Calculations on As on Ti's site at the top of the slip by 1/3[-12-10] on (10-10) in titanium (P6₃/mmc) with r2SCAN meta-GGA (remark: this method probably overstates the magnetism) yield a μ(As) at the nearest site to the fault plane of 0.03 Bohr magnetons and a μ(As) far from the fault of 0.00 Bohr magnetons.